Formula	Symmetry	Functional	Result
NaNi2AtO6	R3	r2SCAN+U	net magnetic moment μ 0.00 Bohr magnetons per atom
Sr3CaMg4	P4/mmm	r2SCAN	mean Bader atomic volume of strontium 25.6 Å3; mean Bader atomic volume of calcium 18.8 Å3; mean Bader atomic volume of magnesium 47.2 Å3
Li3CdGa	P2_1/m	r2SCAN	reflectivity at 450 nm 47 %; reflectivity at 550 nm 50 %; reflectivity at 633 nm 54 %; reflectivity at 650 nm 54 %
Sc3Co2Ga	P4/mmm	r2SCAN	ΔEf -0.46 eV atom⁻¹
Pd5AlP	P4/mmm	r2SCAN	compression modulus 185 GPa
Zr2Ru3Bi2	R3m	r2SCAN	electron density-of-states effective mass 1.1 mₑ; effective density of states in the conduction band at room temperature 2.8e+19 cm^-3; spacing of the two lowest CBs 0.26 eV; hole effective mass 0.36 mₑ; mdh* 0.64 mₑ; valence band effective density of states Nv at room temperature 1.3e+19 cm^-3
SrLaSn	P63/mmc	r2SCAN	Re εr at 633 nm wavelength 9.0; imaginary permittivity ε″ at 633 nm 20
Tb3Al2	P4_2/mnm	r2SCAN	compression modulus 61 GPa